compound	symmetry	case	method	remark	DOS within ~0.4 eV of E_F [states/eV per atom]
O4PdPtRb2	C2, #5	atomic ordering with Amm2 symmetry	DFT-PBEsol	doubtful: it relaxed to a cell whose proportions differ from the given one's by over 8%	0.711